Calculated properties

According to r²SCAN+rVV10, the ligand transfer F* + SOCl2 → Cl* + SOFCl, which hands Cl to a top Zr atom (originally bonded to 6 F) on ZrF$_4$ (β polymorph), (100) surface (1.54 nm² surface cell) has a new Cl–Zr bond length in the product of 2.32 Å.